DFT results

At the DFT (r2SCAN) level, a Zn atom (bonded to 5 O; 3.35 Å from the defect) at interstitial H (charge -1; as a hydroxyl; nearest metals Ga at 2.5 Å, Ga at 2.5 Å, Ga at 2.8 Å, Ga at 2.9 Å and In at 3.0 Å) in amorphous InGaZnO4 (remark: not checked against measurements; a learned potential made the glass; metals trap two of the electrons, and in HSE06 such forms are almost never as stable as charge +1; includes a lasting rearrangement of the glass; without the cell's charged background, about 0.2 eV higher per unit of positive charge; with the core hole its sign may differ) shows an initial-state Zn 1s binding energy relative to the average for zinc in the defect-free film of 0.22 eV and a ΔEB(Zn 1s, initial state) with respect to the same site in the defect-free cell of 0.25 eV.
At the DFT (r2SCAN) level, a Zn atom (with a share of the trapped electrons; neighbours O at 1.96, 1.99 and 2.04 Å; nearest metal Zn at 2.48 Å; 2.11 Å from the defect) at an O vacancy holding one H (charge -1; as H on metal; the missing O was bonded to 1 In, 1 Ga and 2 Zn; nearest metals Zn at 1.6 Å, In at 1.6 Å, Zn at 2.1 Å, Zn at 2.4 Å and Ga at 2.9 Å) in In-Ga-Zn oxide (amorphous, 1:1:4 metal atomic ratio) (remark: not checked against measurements; a learned potential made the glass; it may ionize in a larger cell; metals trap two of the electrons, and in HSE06 such forms are almost never as stable as charge +1; without the cell's charged background, about 0.2 eV higher per unit of positive charge; with the core hole its sign may differ) shows an initial-state Zn 1s binding energy relative to the average for zinc in the defect-free film of 0.64 eV and a ΔEB(Zn 1s, initial state) with respect to the same site in the defect-free cell of 0.82 eV.
According to DFT (r2SCAN), a Zn atom (bonded to 4 O; 2.74 Å from the defect) at interstitial H (charge +1; as a hydroxyl; nearest metals Zn at 2.1 Å, Zn at 2.4 Å, In at 2.6 Å, In at 2.7 Å and Zn at 2.7 Å) in amorphous In-Zn oxide (In:Zn = 1:3) (remark: not checked against measurements; a learned potential made the glass; includes a lasting rearrangement of the glass; without the cell's charged background, about 0.2 eV higher per unit of positive charge; with the core hole its sign may differ) has an initial-state Zn 1s binding energy relative to the average for zinc in the defect-free film of 0.06 eV and a ΔEB(Zn 1s, initial state) with respect to the same site in the defect-free cell of 0.01 eV.
According to DFT (r2SCAN), a Zn atom (bonded to 5 O; 2.84 Å from the defect) at interstitial H (charge +1; as a hydroxyl; nearest metals Zn at 2.2 Å, Zn at 2.4 Å, Zn at 2.4 Å, Ga at 2.6 Å and Zn at 2.8 Å) in amorphous In-Ga-Zn oxide (In:Ga:Zn = 1:3:6) (remark: not checked against measurements; a learned potential made the glass; includes a lasting rearrangement of the glass; without the cell's charged background, about 0.2 eV higher per unit of positive charge; with the core hole its sign may differ) has an initial-state Zn 1s binding energy relative to the average for zinc in the defect-free film of -0.51 eV and a ΔEB(Zn 1s, initial state) with respect to the same site in the defect-free cell of 0.06 eV.
According to DFT (r2SCAN), a Zn atom (bonded to 4 O; 2.76 Å from the defect) at an O vacancy holding two H (charge +2; as one H on metal and a hydroxyl; the missing O was bonded to 2 In and 2 Zn; nearest metals In at 2.0 Å, Zn at 2.5 Å, In at 2.8 Å, Zn at 3.1 Å and Zn at 3.5 Å) in In-Ga-Zn oxide (amorphous, 1:1:2 metal atomic ratio) (remark: not checked against measurements; a learned potential made the glass; without the cell's charged background, about 0.2 eV higher per unit of positive charge; with the core hole its sign may differ) has an initial-state Zn 1s binding energy relative to the average for zinc in the defect-free film of 0.57 eV and a ΔEB(Zn 1s, initial state) with respect to the same site in the defect-free cell of 0.32 eV.